First-principles data

Within B3PW91, SnAsS$_{3}$ (C2/m) is found to have a theoretical E$_{g}$^dir of 2.505 eV and a median photon energy of the optical transitions of 5.024 eV.